DFT results

Compound; Symmetry; System; Method; Result
WMoSiGe3 (010) surface; Cm; 9.8 Å film; DFT (r2SCAN); "mean distance to the nearest neighbour 2.595 Å; distance between the film's outermost nuclei 8.392 Å; shortest distance between two atoms 2.488 Å"
MnCr2SnO6; R3; -; DFT (r2SCAN); "lattice constant a 5.169 Å; lattice constant c 13.82 Å"